DFT results

Task: estimate the an estimate of Eu²⁺'s light (r2SCAN+U ΔSCF and a learned potential's force constants) result for tetragonal strontium silicofluoride (P42/mcm).
Answer: estimated Eu²⁺ emission bandwidth at 300 K 120 meV

Task: estimate the an estimate of Eu²⁺'s light (r2SCAN+U ΔSCF and a learned potential's force constants) result for cubic perovskite potassium trifluoromagnesate.
Answer: estimated Eu²⁺ emission bandwidth at 300 K 137 meV